First-principles data

Cd₄PdSr [F4̄3m] by r²SCAN → calculated bandgap 0.00 eV
Ar [Pm3̄n], at p = 6 GPa by HSE06+D3 → calculated bandgap 10.51 eV [experiment: Ar (solid, Fm-3m) at ambient pressure: band gap 14.16 eV (4.2 K, exciton absorption series limit)]